According to DD-RSH-CAM, the Re$_\text{Zr}$ defect in ferroelectric orthorhombic zirconium oxide has a d$_{NN}$(Re–O) at q = -4 of 2.00 Å, an off-center displacement of Re (charge state -4) of 1.00 Å, a d$_{NN}$(Re–O) at q = -5 of 2.02 Å and an off-center displacement of Re (charge state -5) of 1.02 Å.

According to rev-vdW-DF2, SiH$_4$(ads) → SiH$_3$(ads) + H(ads) on RhSi(011) (MnP structure, b < a < c), Si termination, Si precoverage 15.2 nm⁻² (A = 1.58 nm²) has a length of the breaking Si-H bond in the transition state of 1.71 Å, a modulus of the imaginary harmonic frequency of the transition structure on a rigid slab of 291 cm⁻¹, a net QTAIM charge on the adsorbate in the transition state of -0.20 e and a ΔE$_{ZPE}$‡ for the forward reaction of -0.05 eV.

According to HSE06, substitutional vanadium on the Al site in 2H-aluminium nitride (charge -1, spin 3/2, about C1 symmetry, nucleus: Al with 4 N at 1.83 to 1.91 Å, 3.11 Å from the atom with the most spin) has a ²⁷Al C$_Q$ of -5.34 MHz, an EFG asymmetry (V$_{xx}$ − V$_{yy}$)/V$_{zz}$ of 0.23, a ∫(ρ↑ − ρ↓) dV over the atom's Voronoi cell of 0.029 electrons, a s-orbital spin population in the atom's PAW sphere of 0.002 electrons, a p-orbital spin population in the atom's PAW sphere of 0.004 electrons and a N$_d$↑ − N$_d$↓ in the atom's PAW sphere of 0.004 electrons.

According to r²SCAN, an O atom (bonded to 1 Ga and 3 Zn; 3.05 Å from the defect) at an O vacancy (charge +2; the missing O was bonded to 1 Ga and 2 Zn; nearest metals Zn at 2.0 Å, Zn at 2.7 Å, Ga at 2.7 Å, Zn at 2.8 Å and Zn at 3.0 Å) in amorphous Ga-Zn oxide (Ga:Zn = 1:5) (remark: not checked against measurements; a learned potential made the glass; includes a lasting rearrangement of the glass; without the cell's charged background, about 0.2 eV higher per unit of positive charge; with the core hole its sign may differ) has a ΔE$_B$(O 1s, initial state) with respect to the pristine-film O average of 0.12 eV and an initial-state contribution to the O 1s binding energy shift, referenced to the same atom with no defect present of 0.26 eV.

According to PBE0-D3(BJ)/SMD//B3LYP-D4, aqueous-phase scission of the tin–oxygen bond in Sn(OH)$_3$-OSn(OH)$_3$ (a molecular model for SnO$_2$) by the F⁻ ion (2 additional explicit waters, etchant concentration 1 mol L⁻¹, via initial coordination of the entering ligand to the metal, not the lowest route located) (remark: this method missed its lab check; the metal has fewer neighbors than in many solids, so may react far more easily than its film; the metal may hold too few waters; ωB97M-V's barriers on metals are below measured ones; forms with a further bridge, which can be much lower, were left out) has a Gibbs free energy of activation ΔG‡ at 25 °C for the greatest climb from the reactants or any previously reached minimum of 40.9 kJ/mol.

At the r2SCAN with a full core hole level, an O atom (neighbours Ga at 1.90 Å (which has 4 O), Zn at 2.10 Å (4 O), In at 2.22 Å (5 O), In at 2.26 Å (6 O); 2.76 Å from the defect) at an O vacancy (charge +2; the missing O was bonded to 2 In, 1 Ga and 1 Zn; nearest metals Zn at 2.2 Å, In at 2.3 Å, In at 2.3 Å, Ga at 2.9 Å and Ga at 3.2 Å) in amorphous In-Ga-Zn oxide (In:Ga:Zn = 1:3:2) (1 eV broadening, energy scale calibrated to ZnO's measured peak) (remark: not checked against measurements; a learned potential made the glass) shows a maximum cross-section σ$_{max}$ of the 1st of 3 O K-edge absorption peaks of 1.04 Mb, an O K-edge XAS intensity at the top of peak 2 of 3 (as a cross section) of 0.94 Mb and an O K-edge XANES peak cross-section (peak 3 of 3) of 0.49 Mb.

According to r2SCAN+rVV10, Zr(NEtMe)4 adsorbed on bare Ti(0001) (molecularly adsorbed at 0.64 per nm²) (remark: this method missed its lab check; may include a change of the slab's magnetic state; the slab's magnetism is unchecked; the slab's magnetism is probably much exaggerated; at best metastable, as a reacted form is lower in r2SCAN+rVV10) has an E$_{slab}$+ads − E$_{slab}$ − E$_{ads}$,free of -3.21 eV.

According to r2SCAN+rVV10, the reaction Cu(NH3)2* + Cl* → Cu vacancy + CuCl(NH3)2(g) at a top Cu atom (originally bonded to 3 Cl) on CuCl(110) slab (cell area 1.60 nm²) (remark: not checked against measurements; a state is an ion pair, not a neutral adsorbed molecule; the whole slab distorted, so it may not be the real surface) has an energy change on desorption of the etch product of 2.55 eV.

According to r2SCAN+rVV10, the etch reaction AgCl(s) + pyridine(g) → AgCl(py)(g) (py = pyridine) of solid AgCl [Fm-3m] has an overall reaction energy, normalised to the number of atoms removed of 0.94 eV.

At the HSE06 level, B≡Si3 in place of •Si≡Si3 near the (001) Si/HfO$_2$ interface (0.7 Å deep in Si, interface 2, bottom Si(001)/HfO$_2$ interface) (remark: one site in one model; shallow levels aren't counted) shows a stable charge state at the Si VBM of 0.00 e and a stable charge q with the Fermi energy at the bottom of the Si conduction band of -1 e.

At the HSE06 on r2SCAN geometries level, a Ga atom (bonded to 5 O; 3.75 Å from the defect) at interstitial H (charge -1; as a hydroxyl; nearest metals Ga at 2.2 Å, Ga at 2.4 Å, In at 2.7 Å, In at 3.0 Å and Ga at 3.2 Å) in amorphous indium-gallium oxide (1:5 In:Ga) (remark: such values missed their lab check; a learned potential made the glass; metals trap two of the electrons, and in HSE06 such forms are almost never as stable as charge +1; includes a lasting rearrangement of the glass) shows a ⁷¹Ga QCC (C_Q) of 18.3 MHz.

According to r2SCAN+rVV10 on rescaled r2SCAN geometries, the bound B–vacancy pair, with the vacancy on the Si site, in cobalt monosilicide (CoSi) [P2$_1$3, No. 198] (B with 7 Co and 6 Si neighbors) (remark: not checked against measurements) has a ZPE-uncorrected E$_{bind}$(B_i–vacancy) with attraction taken as positive of 4.19 eV and an energy released when the vacancy captures an interstitial B atom (positive if exothermic, with r²SCAN zero-point correction) of 4.26 eV.

At the r²SCAN level, scandium trialuminide (Al$_3$Sc) [Pm$\bar{3}$m, No. 221] (L12-ordered, fully relaxed [221] tensile test) shows an E$_{strain}$ at tensile strain ε = 15% of 132.6 meV atom⁻¹, an E$_{strain}$ at tensile strain ε = 17.5% of 163.9 meV atom⁻¹, an E$_{strain}$ at tensile strain ε = 20% of 195.2 meV atom⁻¹ and an E$_{strain}$ at tensile strain ε = 22.5% of 210.3 meV atom⁻¹.

At the r2SCAN+rVV10//rev-vdW-DF2 level, CH$_3$CH(ads) → CH$_3$C(ads) + H(ads) on Al/Cu-terminated θ-CuAl$_2$(101) (remark: not checked against measurements) shows a ΔE$_{rxn}$ (species adsorbed separately) of 0.35 eV.

According to optB88-vdW//rev-vdW-DF2, Al(CH$_3$)$_3$/Rh(100) (remark: the same calculation in rev-vdW-DF2 missed its lab check on binding energies) has an adsorption Gibbs free energy ΔG$_{ads}$(T, p) at T = 200 °C and p = 10 Pa, harmonic approximation of -0.72 eV, an adsorption Gibbs free energy ΔG$_{ads}$(T, p) at T = 300 °C and p = 10 Pa, harmonic approximation of -0.42 eV and an adsorption Gibbs free energy ΔG$_{ads}$(T, p) at T = 400 °C and p = 10 Pa, harmonic approximation of -0.12 eV.

At the r2SCAN+rVV10 level, an adsorbed W monomer on a pseudomorphic Pd double layer on Ru(0001) (remark: this method missed its lab check on metal adatoms; the added element's arrangement is assumed) shows an adatom binding energy relative to the free atom (negative = bound) of -4.735 eV.

At the HSE06 level, the (Fe$_\text{Ga}$–Ca$_\text{Ga}$) defect complex in wurtzite gallium(III) nitride [P6$_3$mc, No. 186] (lowest-energy configuration for each charge state) (remark: not checked against measurements) shows a defect relaxation volume for q = 0 of 10.5 Å³, a dE_f/dε for biaxial strain in the (001) plane, tension positive, q = 0 of -253 meV/%, a strain sensitivity of the defect formation energy under [100] uniaxial tensile stress, signed minimum over orientations (q = 0) of -90 meV/% and a rate of change of the formation energy with uniaxial-stress tensile strain along [100], q = 0, highest value over orientations of -84 meV/%.

At the HSE06 on r2SCAN geometries level, an O atom (bonded to 1 In and 2 Ga; 3.11 Å from the defect) at an O vacancy holding one H (charge +1; as H on metal; the missing O was bonded to 1 In and 2 Ga; nearest metals Ga at 1.9 Å, In at 2.2 Å, Ga at 2.4 Å, Ga at 2.9 Å and Ga at 3.5 Å) in amorphous In-Ga oxide (In:Ga = 1:1) (remark: such values missed their lab check; a learned potential made the glass) shows a ¹⁷O quadrupole coupling constant (C_Q) of 4.53 MHz.

At the r2SCAN on r2SCAN+rVV10 geometries level, a C atom (in CO; bonded to O, and to 4 Ta of the surface) of the adsorbed product of the step Mo(CO)6 → Mo(CO)5* + CO* on Ta(110) (clean surface) (surface coverage 0.81 nm⁻²) (remark: the product may have lower forms) shows an initial-state Bader charge of C (no core hole) of -0.45 e, a final-state partial charge on C from Bader analysis, including the charge of the core hole of -0.85 e and a Bader electrons gained by the adsorbate upon core-hole creation (overestimates the charge transfer) of 1.00.

At the PBEsol ΔSCF on r2SCAN+rVV10 geometries level, a C atom (in C6H18N3V; bonded to 3 H and N; one of 6 alike) of the adsorbed product of the step O-H* + V(NMe2)4 → O-V(NMe2)3* + HNMe2 on α-cristobalite SiO$_2$(101) surface with 4.9 single silanol groups per nm² (surface coverage 0.61 nm⁻²) (remark: not checked against measurements; the product may have lower forms) shows a XPS chemical shift of C 1s vs. C bonded to 4 H in CH$_4$(g) of 0.06 eV.

At the r²SCAN level, an In atom (bonded to 6 O; to 5 O without the defect; 3.77 Å from the defect) at an O vacancy holding one H (charge -1; as H on metal; the missing O was bonded to 2 In and 2 Zn; nearest metals Zn at 1.7 Å, In at 2.2 Å, Zn at 2.3 Å, In at 2.6 Å and Zn at 3.7 Å) in amorphous In-Ga-Zn oxide (In:Ga:Zn = 3:1:1) (remark: not checked against measurements; a learned potential made the glass; it may ionize in a larger cell; metals trap two of the electrons, and in HSE06 such forms are almost never as stable as charge +1; without the cell's charged background, about 0.2 eV higher per unit of positive charge; with the core hole its sign may differ) shows a ΔE$_B$(In 1s, initial state) with respect to the pristine-film In average of 0.07 eV and an initial-state contribution to the In 1s binding energy shift, referenced to the same atom with no defect present of 0.10 eV.

According to PBEsol at r2SCAN's lattice, the (H$_\text{i}$–Ti$_\text{Hf}$) defect complex in monoclinic hafnium dioxide [P2$_1$/c, No. 14] (charge 0, C1 symmetry, local vibrational mode: the 2nd highest of 3, a bend or wag of H across its bond to O) has a wave number within the harmonic approximation of 944 cm⁻¹.

At the transition-state theory on ωB97M-V//r2SCAN+rVV10 level, the reaction O-H* + InMe3 → O-InMe2* + CH4 (first ligand exchange) on OH-terminated amorphous Al$_2$O$_3$ (7.2 OH/nm²) (surface supercell of 1.11 nm²) (remark: r2SCAN+rVV10 missed its lab check on barriers; one patch of a glass that a learned potential made) shows a log10(rate/s⁻¹) per free site from the gas at 1 Torr, 400 °C of 3.9, a log₁₀ of the first-order rate constant for reaction from the adsorbed state, in s⁻¹, at 100 °C of 4.7, a log₁₀ of the first-order rate constant for reaction from the adsorbed state, in s⁻¹, at 200 °C of 6.5, a log₁₀ of the first-order rate constant for reaction from the adsorbed state, in s⁻¹, at 300 °C of 7.6 and a log₁₀ of the first-order rate constant for reaction from the adsorbed state, in s⁻¹, at 400 °C of 8.4.

According to r2SCAN+rVV10 on rescaled r2SCAN geometries, the bound O–vacancy pair, with the vacancy on the Si site, in vanadium disilicide (VSi$_2$) [P6$_2$22, No. 180] (O adjacent to 1 Si and 2 V, including the cost of creating the Si vacancy, relative to gas-phase O$_2$ and pure silicon) (remark: not checked against measurements) has an energy of solution ΔE$_{sol}$ (ZPE not included) of 0.39 eV and a zero-point-corrected dissolution energy (zero-point term from r²SCAN) of 0.43 eV.

According to r²SCAN, an O atom (bonded to 1 Ga and 2 Zn; 2.77 Å from the defect) at an O vacancy (charge +2; the missing O was bonded to 1 Ga and 2 Zn; nearest metals Zn at 2.3 Å, Zn at 2.4 Å, Ga at 2.5 Å, Zn at 2.9 Å and Ga at 3.0 Å) in amorphous indium gallium zinc oxide with an atomic ratio of In:Ga:Zn = 1:3:6 (remark: not checked against measurements; a learned potential made the glass; without the cell's charged background, about 0.2 eV higher per unit of positive charge; with the core hole its sign may differ) has a ΔE$_B$(O 1s, initial state) with respect to the pristine-film O average of -0.04 eV and an initial-state contribution to the O 1s binding energy shift, referenced to the same atom with no defect present of 0.17 eV.

According to r2SCAN+rVV10, a 6-atom Mn cluster on Ir(111) (lowest form found, unreacted with the surface) (remark: this method missed its lab check) has an E$_b$/n relative to isolated adatoms (positive = attractive) of 0.06 eV, an E_(N−1) + E$_1$ − E$_N$ (adsorbed clusters and isolated adatom) of 0.16 eV, an average binding energy per atom of the supported cluster, free-atom reference (positive = bound) of 4.01 eV, a fragmentation energy into adsorbed clusters of 4 and 2 atoms of 0.39 eV and a fragmentation energy into adsorbed clusters of 3 and 3 atoms of 0.18 eV.

According to HSE06, interstitial H near the interface of HfO2 on GaN(0001) (0.1 Å into the GaN from interface 2, the N face, (000-1), of GaN against HfO2, bonded to 1 N at charge +1, bonded to 3 Hf at charge -1) (remark: one site in one model; a metastable level; includes a wider rearrangement of the stack; the H stays a proton, with its electrons on the stack's own atoms; not converged with the cell's size; this method missed its lab check; includes rebonding) has a total mass-weighted displacement, 0/-1 of 35.5 amu^½ Å.

At the r²SCAN level, O_i near the interfaces of the HfO$_2$/SiO$_2$/Si(110) stack (0.7 Å into the amorphous SiO2 from interface 1, the upper (110) face of Si against SiO2, bonded to 2 Si at charge 0, bonded to 2 Si at charge -2, Fermi level at the VBM of Si, against O2 molecules) (remark: one site in one model; its rebonding leaves an atom further out short of a bond; its depth differs with its charge; not checked against measurements) shows a formation energy of the defect with charge q = -1 of -0.46 eV and a formation energy of the defect with charge q = -2 of 0.40 eV.

At the r2SCAN ΔSCF on r2SCAN+rVV10 geometries level, a surface O atom (bonded to Zn, and to Cl of the adsorbate; accepting an H bond from O; 0.7 Å above the adsorbate-free surface's top heavy atom) beside reacted Cl2 (split into Cl (on Zn) and Cl (on O and Zn)) on hydroxylated (0001) slab of wurtzite ZnO (bridging OH: 5.6 nm⁻²) (surface coverage 0.92 nm⁻²) (remark: its lab check passed, but had no case like this; the slab has an unscreened polarization field; the slab's own field lowers the top's lines by roughly 0.2 eV against the substrate's; other products may be lower; less sure, as electrons probably drifted into a level that the hole pulls down) shows a binding energy E$_b$ of the oxygen 1s level with respect to the vacuum level of the surface without adsorbates (calibrated to one measured line) of 534.58 eV and an oxygen 1s core-electron binding energy shift (ΔCEBE) from the same level in the substrate of 1.31 eV.

At the PBEsol ΔSCF on HSE06 geometries level, a Zn atom (bonded to 4 O at 1.89 to 2.08 Å and 1 F at 2.18 Å; bonded to the added F; 6.6 Å into the amorphous InGaZnO4 from the interface) at Sn on Ga's site with added F (charge 0; 5.0 Å into the amorphous InGaZnO4 from the interface) in a stack of amorphous SiO2 on amorphous InGaZnO4 (model 2) (remark: atoms' shifts narrowly missed their lab check; one small model of the interface) shows an E$_B$(Zn 2p, with defect) − E$_B$(Zn 2p, same atom without defect) of -0.24 eV, an initial-state component of the Zn 2p CLS vs. the same atom in the defect-free cell of -0.39 eV and a core-hole screening contribution to the Zn 2p shift with respect to the same atom in the absence of the defect of 0.15 eV.

According to r2SCAN+rVV10, the Ru$_\text{i}$ defect in Ge$_4$SeS$_3$ [P$\bar{1}$, No. 2] (alloy with an ordered atomic arrangement) has a d$_{NN}$(Ru–Ge) at q = +2 of 2.33 Å, a d$_{NN}$(Ru–Ge) at q = +1 of 2.38 Å, a d$_{NN}$(Ru–S) at q = 0 of 2.37 Å, a d$_{NN}$(Ru–S) at q = -1 of 2.34 Å and a d$_{NN}$(Ru–S) at q = -2 of 2.32 Å.

According to r2SCAN with HSE06 band edges, the Mo$_\text{Al}$ defect in InAl$_3$P$_4$ [P$\bar{4}$3m, No. 215] (atomically ordered alloy, growth limit most favourable to defect formation, molybdenum and aluminum chemical potentials of -0.66 and -0.74 eV, respectively, measured from the elements) (remark: the defect may not keep this charge in a larger cell; an unsure finite-size correction; not checked against measurements) has a formation energy at the VBM for charge state +3 of 1.91 eV.